Computed values

| Compound | Space group | Case | Theory | Remark | Result |
|---|---|---|---|---|---|
| MnNiS4 | - | As_S center (next to 1 Mn and 2 Ni) in a sheet, 1/24 substitution | r²SCAN+rVV10 | doubtful: it includes the strain energy of another functional's geometry | substitution energy E_sub 1.05 eV |
| tetragonal LiAg3Cl4 | No. 121 | - | SOGGA | - | strong-absorption onset (α = 10 μm⁻¹) 4.135 eV; R(589 nm) 11.96 %; refractive index at 589 nm 2.044; k (589 nm) 0.145; refractive index at 193 nm 2.429; k (193 nm) 0.506 |
| orthorhombic Pd3Se2 | No. 63 | Br_Se center (8-fold site), 1/12 substitution | optB86b-vdW | - | N(E) within ~0.4 eV of EF 0.602 states/eV per atom |
| trigonal Mo2Cr2CN3 | No. 156 | vanadium-on-Cr substitution (site 1 of 2), 25% V substitution | TPSS | - | N(E) within ~0.4 eV of EF 0.451 states/eV per atom |
| monoclinic PtGaS(100) slab | No. 4 | thickness t = 11.0 Å | r²SCAN | - | EA 5.01 eV |
| monoclinic HfTa2Te6 | No. 12 | - | MACE-MPA-0 (machine-learned potential) | doubtful: it includes the strain energy of another functional's geometry | formation enthalpy -0.52 eV/atom |
| monoclinic Fr5Br2I3(110) slab | No. 12 | thickness t = 15.2 Å | r²SCAN | - | EA 1.46 eV |
| rhombohedral Bi2AsTe(10-10) slab | No. 166 | thickness t = 7.8 Å | HSE | - | calculated energy gap 0.00 eV |
| triclinic La3Ag3In | No. 2 | B_i⁰ center, calculated in a cell of 28 atoms | SG4 | - | N(E) within ~0.4 eV of EF 1.001 states/eV per atom |
| trigonal GaAl2P3 | No. 157 | Sn_Ga center, 1/6 substitution | HSE | - | calculated maximum gap around the Fermi energy 2.017 eV; calculated electronic gap between occupied and empty levels 0.000 eV |
| LaPdAuSn2 | P21/m | - | r²SCAN | - | unit cell dimension a 4.683 angstrom; lattice constant b 4.663 angstrom; cell parameter along the c axis 10.74 angstrom; mass per unit volume 9.628 g/cm3; average distance from each atom to its closest neighbor 2.799 angstrom; conventional unit-cell parameter β 90.82 deg |
| HfV6Ge6 | P6/mmm | (10-11) surface, 11.7 Å film | r²SCAN | - | E_vac − EF 4.42 eV |
| monoclinic Sn4PtS8Se2 | No. 8 | Br_Se center (site 2 of 2), 1/4 substitution | vdW-DF-cx | - | calculated maximum gap around the Fermi energy 1.045 eV; calculated electronic gap between occupied and empty levels 0.000 eV |
| trigonal TaPtSSe3 | No. 156 | As_Se center (site 3 of 3), 1/12 substitution | HSE06+D3(BJ) | - | N(E) within ~0.4 eV of EF 0.369 states/eV per atom |
| hexagonal CoNiCu2(11-20) slab | No. 187 | thickness t = 7.4 Å | HISS | - | calculated energy gap 0.00 eV |
| TiNiCu2 | P21/m | - | HSE | doubtful: it includes the strain energy of another functional's geometry | formation enthalpy -0.10 eV/atom |
| filled β-Mn-type Mo3Ni2N | - | O_N center, 1/4 substitution | r²SCAN+rVV10 | - | substitution energy E_sub -0.84 eV |
| Y8As3PS3 | R-3m | neutral H interstitial, 30-atom cell, from the pure elements | r²SCAN+SOC | doubtful: it includes the strain energy of another functional's geometry | E_f -0.61 eV |
| WRh2Cu | - | film with its surfaces parallel to the (100) planes, approximately 8 Å in thickness, {110}-oriented with respect to the parent tetragonal axes | GGA-PBEsol | - | E_vac − EF 4.95 eV |
| monoclinic MnFe8Pt2Pd | No. 6 | Mn_Fe⁰ center (site 2 of 5), calculated in a cell of 24 atoms | GGA-PBEsol | not the ground state; doubtful: the cells may differ in a second way, such as a distortion that only some of them made, so their differences needn't come from the stated change | N(E) within ~0.4 eV of EF 1.231 states/eV per atom; spin polarization ratio near the Fermi energy -15.82 %; net μ_spin per cell 50.11 μB |
| monoclinic Cd7S2Se3Te2 | No. 8 | I_Te center (site 1 of 2), 1/6 substitution | PET-MAD-S 1.6 (machine-learned potential) | - | substitution energy E_sub 0.04 eV |
| tetragonal Pb4SnSeTe4 | No. 107 | v_Te⁰ center (site 1 of 4), relative to the pure elements, supercell of 30 atoms | r²SCAN | - | E_f 2.36 eV |
| cubic Nb3Cr | No. 225 | - | r²SCAN | - | unit cell dimension a 6.389 angstrom |
| La8As5S3 | R-3m | neutral As vacancy (site 2 of 3), 32-atom cell | optB88-vdW | - | N(E) within ~0.4 eV of EF 0.416 states/eV per atom |